Calculated properties

We ran HSE06 on orthorhombic AgCuAlIn3 [#24] and found that its formation energy is 0.0 eV atom⁻¹.
When hexagonal HfTa2Zr3N6 [#187] is calculated with r2SCAN+SOC, the formation energy is -1.6 eV atom⁻¹.
When YZn2Al [R-3m] is calculated with PBEsol, the formation energy is -0.3 eV atom⁻¹.
When LaAg [Cmcm] is calculated with optB88-vdW, the formation energy is -0.3 eV atom⁻¹.
We ran PBEsol on orthorhombic BaSrCdAs2 [#36] and found that its formation energy is -1.0 eV atom⁻¹.
We ran BEEF-vdW on tetragonal La4CuGa [#123] and found that its formation energy is -0.2 eV atom⁻¹.
When ZrPdCu [I4mm] is calculated with r2SCAN, the formation energy is -0.5 eV atom⁻¹.
When VCdI4 [C2/m] is calculated with HSE06+D3(BJ), the formation energy is -1.2 eV atom⁻¹.
When hexagonal BaAu [#194] is calculated with r2SCAN, the formation energy is -0.7 eV atom⁻¹.
We ran LDA on orthorhombic Ti2MoWGe4Si4 [#21] (remark: doubtful: it includes the strain energy of another functional's geometry) and found that its formation energy is -0.4 eV atom⁻¹.
We ran r2SCAN on orthorhombic TaNb2W3 [#38] and found that its formation energy is -0.1 eV atom⁻¹.
We ran SevenNet-0 (machine-learned potential) on trigonal Pt2Zn2Sn [#164] and found that its formation energy is -0.4 eV atom⁻¹.
When hexagonal BaPt3Ag2 [#191] is calculated with HSE06, the formation energy is -0.5 eV atom⁻¹.
When tetragonal SrHfPdAs2 [#119] is calculated with r2SCAN, the formation energy is -1.1 eV atom⁻¹.
We ran PET-OMAD-S (machine-learned potential) on Y2Sc2CSb2 [I4/mmm] and found that its formation energy is -1.0 eV atom⁻¹.
We ran LDA on NbMo2 [Fd-3m] and found that its formation energy is 0.1 eV atom⁻¹.
We ran r2SCAN+SOC on orthorhombic TiW2RuN2 [#44] and found that its formation energy is -0.4 eV atom⁻¹.
When cubic Sc4O [#221] is calculated with HSE06 (remark: doubtful: it includes the strain energy of another functional's geometry), the formation energy is -1.1 eV atom⁻¹.
When trigonal BaSr2As2 [#164] is calculated with HSE06, the formation energy is -1.3 eV atom⁻¹.
We ran MACE-MPA-0 (machine-learned potential) on tetragonal Mg5SSe4 [#139] and found that its formation energy is -1.3 eV atom⁻¹.
We ran r2SCAN on HgZnSn2Bi4 [I-4] and found that its formation energy is 0.1 eV atom⁻¹.
We ran r2SCAN on trigonal Na2TeF6 [#162] and found that its formation energy is -2.6 eV atom⁻¹.
We ran r2SCAN on Nb4InC2P [P-6m2] and found that its formation energy is -0.7 eV atom⁻¹.
We ran SevenNet-l3i5 (machine-learned potential) on tetragonal B5N4As [#119] (remark: doubtful: it relaxed to a cell whose proportions differ from the given one's by over 8%) and found that its formation energy is -0.8 eV atom⁻¹.
When cubic TaCr [#221] is calculated with r2SCAN, the formation energy is 0.1 eV atom⁻¹.
We ran r2SCAN on monoclinic BaAu2As2 [#11] and found that its formation energy is -0.6 eV atom⁻¹.
We ran MACE-MPA-0+D3(BJ) (machine-learned potential) on trigonal Mg2CdZn3Te6 [#156] and found that its formation energy is -0.5 eV atom⁻¹.
We ran r2SCAN on hexagonal Sc2Ni2GeSi [#187] and found that its formation energy is -0.8 eV atom⁻¹.
We ran SevenNet-0+D3(BJ) (machine-learned potential) on Sb2Ti4O11 [C2/m] and found that its formation energy is -2.6 eV atom⁻¹.
We ran PET-MAD-S 1.6 (machine-learned potential) on Ag2Bi2S3Se [C2] and found that its formation energy is -0.3 eV atom⁻¹.
When rhombohedral Hg6MgS2Se5 [#160] is calculated with MACE-MPA-0+D3(BJ) (machine-learned potential), the formation energy is -0.3 eV atom⁻¹.
We ran r2SCAN on InAl3P3As [R3m] and found that its formation energy is -0.6 eV atom⁻¹.